{"compound": "Ba3HfO5", "space_group": "I4/mcm", "method": "HSE06", "calculated bandgap energy [eV]": 4.2}
{"compound": "La3 Zn22", "space_group": "I4₁/amd", "method": "r²SCAN+rVV10", "calculated bandgap energy [eV]": 0.0}
{"compound": "Tc3As7", "space_group": "Im-3m", "method": "HSE06", "calculated bandgap energy [eV]": 0.0}
{"compound": "B2 Ir5 Si1 Zn2", "space_group": "P4/mbm", "method": "r2SCAN", "calculated bandgap energy [eV]": 0.0}
{"compound": "Na4Ag2MnCl8", "space_group": "Pmmm", "method": "r²SCAN+rVV10", "calculated bandgap energy [eV]": 2.6}
{"compound": "Ti5N4", "space_group": "P-1", "method": "r2SCAN", "calculated bandgap energy [eV]": 0.0}
{"compound": "Cl4 Li1 Nd1", "space_group": "I4₁/a", "method": "HSE06", "remark": "4f levels left out", "calculated bandgap energy [eV]": 6.0}
{"compound": "CuAu-ordered GaAlAs2", "space_group": "P-4m2", "method": "DD-r²SCANH with spin-orbit coupling", "calculated bandgap energy [eV]": 1.8}